Within r2SCAN+D3(BJ), Hg2Mg3SSe4 (space group R3m) is found to have a theoretical min. direct gap of 0.532 eV.